Simulation summary

[HISS] hexagonal Au2PdLa3Mg3 (P-62m), (10-10)-oriented surface, d_slab = 20.1 Å (remark: doubtful: it includes the strain energy of another functional's geometry): surface energy σ = 1.07 J m-2
[AM05] BaCaPtAl (R3m), Sr substituting for Ba, 1 in 7: mean density of states in a window of roughly ±0.4 eV centred on E_F = 0.832 states/eV per atom
[PET-OMAD-S (machine-learned potential)] trigonal AgPt (P-3m1), (10-10)-oriented surface, d_slab = 9.6 Å (remark: doubtful: the cells may differ in a second way, such as a distortion that only some of them made, so their differences needn't come from the stated change): surface energy σ = 1.25 J m-2
[PET-OMAD-S (machine-learned potential)] orthorhombic NbTiZrScC4 (Imma): Voigt–Reuss–Hill shear modulus = 151.9 GPa, E_Hill = 371.6 GPa, highest zone-center phonon frequency of the computed cell = 715.7 cm^-1, ΔE_mix vs. Imma ScZr2NbC4 and Imma ScTi2NbC4 = 37.32 meV per atom, Poisson's ratio (Hill) = 0.223, v_L (polycrystal) = 8.487 km s⁻¹
[optB86b-vdW] NiPt3W, slab model of the (010) surface, roughly 14 angstroms thick, using the ordered phase's crystallographic axes: calculated energy band gap = 0.00 eV
[PBEsol] AuSc, slab model of the (110) surface, ~14 Å thick: a = 3.354 Å, cell length b = 4.743 Å, ⟨d_NN⟩ = 2.825 Å, z_max − z_min of the atomic positions = 12.09 Å
[r2SCAN] TiTaCN (R3m), neutral B interstitial, 28-atom cell, from the pure elements: energy of formation = 3.85 eV
[r2SCAN+D3(BJ)+SOC] tetragonal Zn7IrSr2 (P-4m2), neutral Sr vacancy defect (VSr), 30-site supercell: mean density of states in a window of roughly ±0.4 eV centred on E_F = 0.472 states/eV per atom
[r2SCAN] Pd5Fe, slab model of the (010) surface, ~11 Å thick: mean density of states in a window of roughly ±0.2 eV centred on E_F = 0.756 states/eV per atom, spin polarization near the Fermi level = -47.91 %, maximum local spin moment = 3.620 Bohr magnetons
[HSE06] rhombohedral SnCdCl6 (R-3): calculated energy band gap = 3.29 eV
[r2SCAN] rhombohedral PtPbNi2O6 (R3), Pb-site Al (AlPb), site fraction 1/4: mean density of states in a window of roughly ±0.4 eV centred on E_F = 0.318 states/eV per atom, spin polarization near the Fermi level = -27.28 %, net spin magnetization integrated over the cell = 0.996 Bohr magnetons, maximum local spin moment = 1.633 Bohr magnetons
[r2SCAN] chalcopyrite silver gallium sulfide, Ag-site Cr (CrAg), site fraction 1/8: a = 5.733 Å, lattice parameter c = 10.42 Å, average bond length at the dopant site (4 nearest neighbors) = 2.483 Å, relative change in volume per atom = -0.427 %
[r2SCAN+D3(BJ)] WMo2SnS8 (P-6m2), Br substituting for S (site 1 of 4), 1 in 24: a = 3.285 Å, lattice parameter c = 24.61 Å, average bond length at the dopant site (3 nearest neighbors) = 2.657 Å, relative change in volume per atom = 0.980 %
[r2SCAN] cubic IrSc2Mg (Fm-3m): volume = 18.6 Å^3/atom
[AM05] orthorhombic Al2MgBaSi (Imm2), neutral Ba vacancy defect (VBa), 25-atom simulation cell, with respect to the elemental phases (remark: doubtful: it includes the strain energy of another functional's geometry): energy of formation = 3.03 eV
[HSE06] rhombohedral NiPt3Ti4Ge4 (R3m), Ni-site Pd (PdNi), site fraction 1/4: calculated max. energy gap near E_F = 1.174 eV, calculated energy gap between occupied and unoccupied states = 1.174 eV